## Nb2Os4Si3 (space group Ima2)
DFT-PBE results
net spin moment: 0.00 μ_B/atom